Simulation summary

CaMgGa [P-62m] by DFT-r2SCAN => reflectance trough wavelength 540 nm, dip reflectivity R_dip 58 %